{"compound": "Zr₃AlSi₅ (zirconium aluminum silicide)", "space_group": "No. 63", "system": "(021) surface", "method": "DFT (r2SCAN)", "E_surf [J/m²]": 1.62}